We ran HISS on trigonal GeSi11 (space group #156) and found that its calculated bandgap is 1.17 eV.